Simulation summary

crystal & symmetry & method & molecular-field Néel point from a linear-response calculation [K] \\
\hline
orthorhombic CsFeSnS$_3$ & Cmcm & r²SCAN linear response, mean field & 675 \\
hexagonal Ni$_2$PdSe$_3$ & P6$_3$/mcm & r²SCAN linear response, mean field & 472 \\